First-principles data

According to DFT (PBEsol), the point defect F_B in yttrium hexaboride (YB6) (space group Pm-3m) (1-in-24 replacement) (remark: doubtful) has a substitution energy of -0.3 eV.